Simulation summary

Crystal	Space group	System	Functional	Remark	Result
La5Ag	P4/mmm	+2% biaxial strain in the (110) plane	HSE12s	-	computed energy gap 0.00 eV
Ti3AlB4	Pmmm, orthorhombic	-	r2SCAN	-	resistivity ρ at 300 K 27.5 uOhm cm
Co2AgAl	P3m1	+2% uniaxial strain along [1-100]	AM05	-	DOS within ~0.2 eV of E_F 0.818 states/eV per atom; average v_F 2.899 10⁵ m/s; spin polarization P close to the Fermi level -50.05 %; maximum local spin moment 1.814 Bohr magnetons
Ti2VMoN2	Imm2, orthorhombic	ε_[001] = -3%, uniaxial	optPBE-vdW	-	computed energy gap 0.00 eV
chalcopyrite-type ZnGeP2	-	-0.5% biaxial strain parallel to (110)	PBEsol	-	ΔE vs. the undeformed cell 0.558 meV per atom; average in-plane stress (tensile positive) -0.913 GPa
RbLiCdS2	I-4m2, tetragonal	-	PET-MAD-S 1.6+D3(BJ) (machine-learned potential)	-	polycrystalline shear modulus in the Voigt-Reuss-Hill approximation 15.67 GPa; Hill-averaged Young's modulus 39.75 GPa; C11 67.08 GPa; C12 9.32 GPa; C13 15.05 GPa; C33 46.51 GPa
Ba3SrZn2S6	Cm	-	r²SCAN+D4+SOC	-	atomic volume 26.6 Å³/atom
Y4AuZn	P4/mmm, tetragonal	-	PBEsol	-	atomic volume 25.5 Å³/atom
ε-Ag3Sn	Pmmn	-2% biaxial strain in the (001) plane	HSE06	-	DOS within ~0.2 eV of E_F 0.225 states/eV per atom; ΔE vs. the undeformed cell 6.120 meV per atom; average in-plane stress (tensile positive) -2.738 GPa
Al4InP4Sb	I-4, tetragonal	-	r2SCAN	-	atomic volume 23.1 Å³/atom
NbW5V2	I4/mmm, tetragonal	-	HSE06	-	DOS within ~0.2 eV of E_F 0.491 states/eV per atom
YLuAt6	Amm2, orthorhombic	-	rVV10	-	heat of formation -1.26 eV atom⁻¹
LuHAt2	P63/mmc	at 2 GPa	PET-MAD-S 1.6+D3(BJ) (machine-learned potential)	without LO-TO splitting	highest phonon wavenumber at q = 0 (without LO–TO splitting) 943 cm⁻¹
NbMo3Pd8	C2/m, monoclinic	-	AM05	-	DOS within ~0.4 eV of E_F 0.627 states/eV per atom
BaSrSc2Se6	Cm, monoclinic	-	HSE12+SOC	-	computed energy gap 2.76 eV
SnSi2	Imma, orthorhombic	-2.25% (001) biaxial strain, out-of-plane dimension fixed	GFN1-xTB (tight binding)	-	ΔE vs. the undeformed cell 13.83 meV per atom; average in-plane stress (tensile positive) -4.149 GPa
CaGa2SiN4	I-42m, tetragonal	-	SevenNet-0 (machine-learned potential)	-	heat of formation -0.81 eV atom⁻¹
V5Zn	Cmmm, orthorhombic	in the V5Au lattice	PBEsol	without LO-TO splitting	highest phonon wavenumber at q = 0 (without LO–TO splitting) 293 cm⁻¹
TiMnSn2O8	Immm, orthorhombic	-	rVV10+U	doubtful: the gap is so narrow that the bands may be inverted	electron effective mass m* 0.36 mₑ
Cs2AgAuTe2	P-6m2, hexagonal	under uniaxial strain of +1% in the [0001] direction, other dimensions fixed	r2SCAN	-	average nearest-neighbor distance ⟨d_NN⟩ 3.167 Å; minimum distance from Te to its nearest neighbors 2.770 Å; largest Te–ligand distance in the first coordination shell 2.770 Å
AuCuGa2O4	P-6m2, hexagonal	-	r²SCAN+D4	-	heat of formation -1.48 eV atom⁻¹
tetragonal perovskite KNbO3	-	ε_[001] = -2%, uniaxial	HSE06	-	computed E_g^dir 3.849 eV
Zn6SSe4Te	P3m1, trigonal	-	r2SCAN	-	computed E_g^dir 0.926 eV
Sr2NbO4	I4/mmm, tetragonal	P = 10 GPa	HISS	-	lowest q = 0 optical phonon frequency ν_opt (minus sign if imaginary) 115.7 cm⁻¹